DFT results

* bare Ru(0001) against SiOCH (modelled by methylated amorphous SiO2 with 2.8 Si-CH3 and 1.4 OH per nm²), initial uptake of bis(ethylcyclopentadienyl)ruthenium after the inhibitor 1,3-dimethylimidazol-2-ylidene (100 Pa; a full layer wherever it stays), precursor partial pressure 10 Pa: transition-state theory on rev-vdW-DF2//r2SCAN+rVV10 (no better than guessing on published processes) (remark: this method missed its lab check on sticking probabilities; first steps on ideal surfaces, not a film's selectivity; one patch of a glass that a learned potential made; the slab may have a lower form; this approach missed its lab check on selectivity; uptake on Ru(0001) is rough; uptake on SiOCH may be too high) log10 of the uptake rate on Ru(0001) over that on SiOCH (250 °C) -8.9, log10 of the uptake rate on Ru(0001) over that on SiOCH (350 °C) -8.2